DFT results

With HSE06 hybrid DFT, we obtain for Pb2CdO2Cl2 in C2/m an ε_∞ of 4.34, a refraction index of 2.08, an optical birefringence of 0.093, a sub-gap reflectivity R of 0.123 and an optical polarizability of 18.8 Å³ per formula unit. Calculations on holes in Cu4Mo5O17 in P-1 with r2SCAN + SOC (remark: The undoped crystal's own electrons and holes change the coefficient by 10 μV/K or more up to 10¹⁸ per cm³ at 600 K and up to 10²⁰ at 900 K, and the second set's often at heavier doping and lower temperature too. Those values, of which some even have their sign reversed, hang on the gap, and on giving electrons and holes the same relaxation time. r2SCAN usually makes a gap too narrow. HSE06 gives these bands a gap of 1.66 eV; The holes are so heavy that they may hop rather than move in bands, which the calculation assumes) yield a Seebeck coefficient at 900 K and a carrier concentration of 1e+18 cm⁻³ of -171 μV/K, a Seebeck coefficient at 900 K and a carrier concentration of 1e+19 cm⁻³ of 69 μV/K, a Seebeck coefficient at 900 K and a carrier concentration of 1e+20 cm⁻³ of 381 μV/K and a Seebeck coefficient at 900 K and a carrier concentration of 1e+21 cm⁻³ of 204 μV/K.